- near-interface V_O, monoclinic HfO2(001) on amorphous SiO2, 0.2 Å into the monoclinic HfO2 from interface 1: r²SCAN (remark: one site in one model; one charge is only metastable; a lower electronic state wasn't relaxed; the same calculation in HSE06 missed its lab check) E_t − E_V (-1/-2, m-HfO2) 4.79 eV